formula & system & functional & remark & harmonic wavenumber [cm-1] \\
\hline
α-cristobalite SiO2(101) with 4.9 single silanols per nm² & band of the scissor of NH2 bonded to Hf (one mode per cell) at the reacting site after the step O-HfBr3* + NH3 → O-HfBr2(NH2)* + HBr (earlier: HfBr4 binds at O-H and loses Br as HBr), 1.6 nm² cell & HSE06-D3(BJ) & such values missed their lab check in r2SCAN+rVV10; the product may have lower forms & 1539 \\